According to HSE06@PBE, Ga4AlAs5 (Cm) has a theoretical lowest direct bandgap of 1.140 eV. As measured, Al0.2Ga0.8As (alloy, F-43m) has a band gap of 1.7 eV (film, host layers of quantum well solar cell).
At the DFT (PBEsol) level, Cr3P (I-42m, no. 121) shows an electronic DOS in a window of about ±0.4 eV centered on the Fermi energy of 0.998 states/eV per atom.
At the DFT (r2SCAN) level, Ge3Sc2Se3Te3 (C2/m, no. 12) shows a theoretical VBM–CBM gap of 0.43 eV.
According to DFT (PBEsol), MnWSb2 (P-3m1, no. 164) (under an applied pressure of 6 GPa) (remark: doubtful: the k-mesh, or the interpolation on it, may be too coarse) has a N(EF) of 0.553 states/eV per atom, an average band velocity magnitude at EF of 3.544 10⁵ m/s and a spin polarization ratio near the Fermi energy of -16.82 %.